Q: What does HSE06+BSE give for TaVP2O10 in P4mm (under 6 GPa)?
A: The binding energy of the lowest Q = 0 exciton is 0.968 eV and the spectral position of the lowest-energy bright exciton is 2.628 eV.